DFT results

| Compound | Space group | Functional | Result | observed |
|---|---|---|---|---|
| SrMoO4 | C2/m | HSE06 | static εr 6.6 | SrMoO4 (I41/a): static permittivity = 9.49 (ceramic, microwave frequency) |
| Sc2Ni2Tl | P4/mbm | Meep, on r2SCAN | wire-grid polarisation extinction ratio for 365 nm light 28.1 dB; pass-axis transmittance of the wire grid at 365 nm 66 % | - |
| GaMg2SbO6 | R3, rhombohedral | DD-RSH-CAM with spin-orbit coupling | calculated excess of the smallest direct bandgap over the fundamental bandgap at the DD-RSH-CAM level 0.12 eV | - |
| GaFeCo2 | Fm-3m, cubic | PBEsol | ρph(300 K) along the most conductive axis 6.09 uOhm cm; mean spin polarisation of the phonon-limited current 89 %; magnitude of the average transport spin polarization (electron–phonon scattering only) 89 %; max. current spin polarization P_max over all directions (e–ph scattering only) 89 % | - |